DFT results

With r2SCAN+rVV10, we obtain for CF2 on AlN(0001) with the top Al atoms 75% OH- and 25% H2O-covered (undissociated, 1.00 molecules/nm²) (remark: not checked against measurements; the slab has an unscreened polarization field; the surface is metastable, as it has a lower form; at best metastable, as a reacted form is lower in r2SCAN+rVV10) an energy of adsorption, negative when adsorption is favorable of -0.43 eV.
Calculations on the ligand transfer F* + SOCl2 → Cl* + SOFCl, which hands Cl to a top Sc atom (originally bonded to 5 F) on ScF3(100) (5-fold-coordinated site) (1.62 nm^2 surface supercell) with RPBE//r2SCAN+rVV10 (remark: not checked against measurements) yield an E_ads before reaction (negative = bound) of -0.34 eV, a reaction energy from the separated reactants to the separated products of 0.34 eV, a ΔE_rxn (separated reactants → adsorbed products, before desorption) of 0.72 eV and a reaction energy of the product desorption step of -0.38 eV.
With PBEsol, we obtain for randomly distributed In_Cu substitutional defects in copper in Fm-3m (c = 25.0/100 per lattice site) (remark: the lattice partly rebuilt itself on relaxing; a cell changed shape, which a film might not allow) a ρ_calc of 8.94 g/cm³ and a ΔV/V0 vs. the defect-free crystal with equal site count (uncertainty ≥ 0.5 percentage points) of 25.9 %.
With r2SCAN ΔSCF, we obtain for N on C's site next to Sn on C's site in C in Fd-3m (charge -1, atom: N with 2 C at 1.35 Å and 1 Sn at 1.84 Å, part of the defect) (remark: such values missed their lab check; one k-point can split like atoms by about 0.3 eV) a ΔEB(N 1s) relative to N_C (q = +1) of -7.19 eV, an initial-state contribution to the N 1s core-level shift relative to substitutional N on the C site in charge state +1 of -7.72 eV and a final-state screening term in ΔEB(N 1s) relative to N_C(q = +1) of 0.53 eV.
Calculations on the reaction H2* + Cl* → HCl* + H* on Si-terminated tetragonal WSi2(112) precovered with 8.0 Cl per nm² (cell cross-section 1.24 nm^2) with r2SCAN+rVV10//rev-vdW-DF2 (remark: the same calculation in rev-vdW-DF2 missed its lab check on clean surfaces' barriers; the surface itself rearranges; the layer rearranges into a lower form than its reference; the layer has a lower arrangement that the search missed; the barrier may be too high, as the path starts above the reactants' lowest state; may include a further rebuilding of the surface; DFT didn't follow the whole path) yield an activation energy Ea (reference: reactants adsorbed separately) of 1.34 eV.
Calculations on V_Si near the interface of HfO2 over SiO2 on Si(110) (2.8 Å into the Si from interface 1, upper (110) face of Si against SiO2, site bonded to 4 Si, EF at the Si VBM, vs. Si) with r2SCAN (remark: one site in one model; includes a wider rearrangement of the stack; not checked against measurements) yield an E^f (q = +1) of 2.81 eV.
With RPBE//r2SCAN+rVV10, we obtain for the reaction AlMe2(OiPr) → AlMe(OiPr)* + Me* (dissociative adsorption) on pristine W(110) surface (periodic surface cell, 1.13 nm²) (remark: not checked against measurements) an E_ads before reaction (negative = bound) of -1.04 eV, a reaction energy ΔE, separated reactants → product of -1.24 eV and a best-site reaction energy, separated reactants to product (best of the sites found) of -1.46 eV.
With r2SCAN+rVV10, we obtain for the reaction GeH3(g) + H* → GeH4(g) (abstraction by a radical) at a surface Ge atom next to Ge on H-passivated Si(001)-2×1 (slab area 2.36 nm² per cell) (remark: not checked against measurements) a reaction energy from separated reactants to separated products of -0.53 eV, an energy of the adsorbed products relative to the separated reactants, prior to desorption of -0.74 eV and an energy cost of releasing the product molecule from the surface into the gas phase of 0.21 eV.
Calculations on Mo(PF3)6* → Mo(PF3)5* + PF3* on the Mo/Si-terminated tetragonal MoSi2(110) surface with RPBE//rev-vdW-DF2 (remark: only an estimate, as no saddle converged) yield a transition-state energy referenced to the vapor-phase reactant of 2.03 eV.
Calculations on phosphorus substituting for oxygen in monoclinic hafnia in P21/c (P on a threefold O site, charge -1, relaxed off-site, free carriers not included as scatterers, 1e20 /cm³, 300 K, RTA solution of the BTE) with HSE06 (partly with r2SCAN force constants) + T-matrix and Boltzmann transport (remark: the same calculation in r2SCAN missed its lab check on dopants that give free carriers; the defect's scattering is probably a little low; the host's anharmonic force constants fit less well than usual) yield a frequency below which phonons carry 50% of the heat of 2.1 THz and a mean free path below which phonons carry 50% of the heat of 34 nm.
With r2SCAN ΔSCF, we obtain for magnesium substituting for boron complexed with carbon substituting for nitrogen in h-boron nitride in P63/mmc (at the measured lattice, charge 0, atom: C with 2 B at 1.47 Å and 1 Mg at 2.11 Å, part of the defect) (remark: such values missed their lab check) an initial-state contribution to the C 1s core-level shift relative to substitutional C on the N site in charge state -1 of 4.77 eV.
With rev-vdW-DF2, we obtain for the band of the C-O stretch of CO bonded to Ru (the higher in wavenumber of 2 such; one mode per cell) at the reacting site after the step Ru(dmbd)(CO)3 → Ru(dmbd)(CO)2* + CO (dmbd = 2,3-dimethylbutadiene) on hydroxylated α-Al2O3(0001), with 15.3 bridging OH per nm² (1.4 nm² cell) (remark: the product may have lower forms) a mean length of the bonds involved in the stretch of 1.167 Å.
With r2SCAN, we obtain for Ta on Hf's site next to a vacancy of O in HfZrO4 in Pc (polar orthorhombic phase, Hf and Zr in alternate (001) planes, charge +3, on the O site with 2 Hf at 2.13 to 2.25 Å and 2 Zr at 2.13 to 2.26 Å, atom: Ta with 6 O at 1.90 to 2.18 Å, part of the defect) a net Bader charge on Ta in the ground state of 2.92 e.
Calculations on adsorbed I atom on the Si-terminated (111) surface of NiSi2 carrying 15.6 preadsorbed Si per nm² (cell cross-section 1.15 nm^2) with r2SCAN+rVV10//rev-vdW-DF2 (remark: the same calculation in rev-vdW-DF2 missed its lab check on clean surfaces) yield an Ead (negative = bound) of -2.48 eV and a change in adsorbate binding energy from the clean surface (positive = weakened, negative = strengthened) of 0.10 eV.
With r2SCAN, we obtain for Ar at the Σ13 (431)[-111] symmetric tilt grain boundary in bcc Mo (substituting on the most open Mo site, one solute atom per 1.01 nm²) (remark: this method missed its lab check) a dopant or impurity segregation energy, bulk Mo substitutional site as zero (negative if trapped) of -1.92 eV.
Calculations on a W atom (bonded to 4 N, and to 3 N of the surface) of intact adsorbed W(NtBu)2(NMe2)2 on bare β-Si3N4(0001) (coverage 0.67 per nm²) with r2SCAN on r2SCAN+rVV10 geometries (remark: the surface is metastable, as it has a lower form; partly dissociated, with a bond stretched by over 18%; less sure, as electrons probably drifted into a level that the hole pulls down) yield a Bader charge of W with the core hole (hole charge included) of 2.13 e and an adsorbate Bader electron gain in the core-hole state (overstates charge transfer) of 0.52.